DD-PBE0 on HSE06 geometries predicts that a B vacancy (V<sub>B</sub>) in h-BN (at the measured lattice, charge -1, spin 1, about D3h symmetry, nucleus: B with 3 N at 1.44 to 1.45 Å, 3.3 Å from the atom with the most spin, mean of 6 alike) has an isotropic ¹¹B hyperfine coupling constant of 0.02 MHz, a b(¹¹B) (A∥ = a + 2b) of 0.36 MHz, a ¹¹B nuclear quadrupole coupling eQV_zz/h of 3.75 MHz and an integrated spin magnetization in the atom's Voronoi volume of -0.001 electrons.